First-principles data

Li on Ga's site next to Mg on Ga's site in wurtzite GaN (P63mc) (net spin 2 μB at charge +1 and 1 μB at charge 0) was studied in HSE (remark: the same atoms are lower as another defect; from an extrapolated curve; such values missed their lab check), where its Franck–Condon relaxation energy in charge state +1 after a vertical transition from charge state 0 equals 0.90 eV and its dimensionless Huang–Rhys coupling constant S for the defect relaxing in charge state +1 from its charge 0 geometry equals 22.
Within HSE06 on r2SCAN+rVV10 geometries, ZrO2 (polar orthorhombic, No. 29) doped with Ta on 6.25% of cation sites and N on 3.12% of anion sites (stress-free, Zr30Ta2O62N2 SQS supercell, one configuration) (remark: not checked against measurements) is found to have a theoretical band-gap energy (counting any defect levels) of 4.82 eV.
Within HISS, a defect pair of Si-site P and an interstitial O atom (P_Si–O_i) in beta-N4Si3 (net spin moment: 1 μB for charge -2, 0 μB for charge -3, metastable defect configuration for charge -3) (remark: one charge is never the lowest (negative U)) is found to have a ΔQ in the one-dimensional configuration coordinate diagram (-2/-3) of 8.26 amu^½ Å and a largest single-atom relaxation between charge states -2 and -3 of 1.09 Å.
Within transition-state theory with Eckart tunneling on r2SCAN-D4//ωB97X-D3(BJ), the protolytic elimination of C2H6 from Al(C2H5)(NH2)2 + NH3 to form Al(NH2)3 in the gas phase (remark: the same calculation in ωB97M-V missed its lab check on rates) is found to have a base-10 logarithm of the limiting high-pressure rate constant k∞ in cm³ molecule⁻¹ s⁻¹ at 100 °C of -16.6, a base-10 logarithm of the limiting high-pressure rate constant k∞ in cm³ molecule⁻¹ s⁻¹ at 200 °C of -16.0, a base-10 logarithm of the limiting high-pressure rate constant k∞ in cm³ molecule⁻¹ s⁻¹ at 300 °C of -15.4 and a base-10 logarithm of the limiting high-pressure rate constant k∞ in cm³ molecule⁻¹ s⁻¹ at 400 °C of -15.0.
Within r2SCAN+rVV10, a shorted capacitor of wurtzite Al0.67Sc0.33N (0001) between Ti-ended TiN(111) electrodes (8 cation planes thick, ordered alloy with zigzag chains of the rarer cation, rock-salt TiN strained to fit the film, abrupt single-domain model, polarized from bottom to top, with one added N atom in the top electrode, one per 55 Å², neutral cell, planes counted from the interface that the polarization points away from) (remark: not checked against measurements; the electrode is strained by up to 5.6%) is found to have an energy shift of the bands in cation layer 1 upon defect formation (EF set to zero) of 0.03 eV, an energy shift of the bands in cation layer 2 upon defect formation (EF set to zero) of 0.04 eV, an energy shift of the bands in cation layer 3 upon defect formation (EF set to zero) of 0.04 eV, an energy shift of the bands in cation layer 4 upon defect formation (EF set to zero) of 0.04 eV, an energy shift of the bands in cation layer 5 upon defect formation (EF set to zero) of 0.04 eV and an energy shift of the bands in cation layer 6 upon defect formation (EF set to zero) of 0.04 eV.
Within harmonic transition-state theory on optB88-vdW//rev-vdW-DF2, splitting of chemisorbed CHCHNH into adsorbed CHCHN and a hydrogen adatom on Al-terminated Ni2Al3(10-11) (remark: the same calculation in rev-vdW-DF2 missed its lab check on barriers) is found to have a log10 k_fwd (s⁻¹) at 200 °C of -2.9, a log10 k_fwd (s⁻¹) at 300 °C of -0.1, a log10 k_fwd (s⁻¹) at 400 °C of 1.9 and a log10 of the backward rate constant in site⁻¹ s⁻¹ at 300 °C and unit coverages of -1.3.
Within r²SCAN, a Ga atom (bonded to 5 O; 3.87 Å from the defect) at an O vacancy (charge +2; the missing O was bonded to 3 Ga; nearest metals Ga at 2.4 Å, Ga at 2.7 Å, Ga at 2.8 Å, Ga at 3.0 Å and Ga at 3.0 Å) in Ga2O3 with an amorphous structure (remark: such values missed their lab check; a learned potential made the glass; the sign means little, as η is near 1) is found to have a ⁷¹Ga C_Q of -19.8 MHz and a quadrupole asymmetry parameter η of 0.94.
A C atom (bonded to 2 H, N and C; C-N 1.49 Å, C-C 1.52 Å; one of 2 alike) of intact adsorbed SiH2(NEt2)2 on (0001) face of ruthenium with 25% of its hcp hollows filled by oxygen in a 2×2 superstructure (coverage 0.57 × 10¹⁴ cm⁻²) was studied in RPBE ΔSCF on r2SCAN+rVV10 geometries (remark: its lab check passed, but had no case like this; partly dissociated, with a bond stretched by over 18%; at best metastable, as a reacted form is lower; a bond of the surface opens), where its C 1s core-level binding energy relative to EF (calibrated against one experimental peak) equals 285.81 eV.